Computed values

PET-MAD-S 1.6 (machine-learned potential) run on LaYP2 (P4/mmm, tetragonal) finished: lowest optical phonon at the zone centre (negative if imaginary) = 100.9 cm⁻¹